[PBE] ZrSnS4, sheet: E_f = -0.92 eV per atom